| formula | space group | case | method | remark | result |
|---|---|---|---|---|---|
| antiperovskite Sr3SnO | - | - | r2SCAN with spin–orbit coupling | The undoped crystal's own electrons and holes change the coefficient by 10 μV/K or more up to 10¹⁹ per cm³ at 300 K, up to 10¹⁹ at 600 K and up to 10²⁰ at 900 K, and the second set's often at heavier doping and lower temperature too. Those values hang on the gap, and on giving electrons and holes the same relaxation time. r2SCAN usually makes a gap too narrow. HSE06 gives these bands no gap | Seebeck coefficient S (undoped, DOS scattering, 300 K) -3 μV/K; Seebeck coefficient S (undoped, DOS scattering, 600 K) 26 μV/K; Seebeck coefficient S (undoped, DOS scattering, 900 K) 29 μV/K |
| BiSb3S6 | P2_1/m | holes | HSE06 with spin–orbit coupling | - | thermopower S with 1e+18 carriers/cm³ at 600 K 658 μV/K; thermopower S with 1e+19 carriers/cm³ at 600 K 459 μV/K; thermopower S with 1e+20 carriers/cm³ at 600 K 259 μV/K; thermopower S with 1e+21 carriers/cm³ at 600 K 62 μV/K |
| CsAs3O8 | C2/c | at 600 K | r2SCAN | - | ω at 50% κ_ph accumulation (100 nm grains) 106 cm^-1; ω at 90% κ_ph accumulation (100 nm grains) 405 cm^-1 |
| Rh2Si | Pnma | - | r2SCAN | - | ħω_p,a 3.0 eV; plasma energy ħω_p in the b direction 2.9 eV; c-axis plasma frequency 3.5 eV |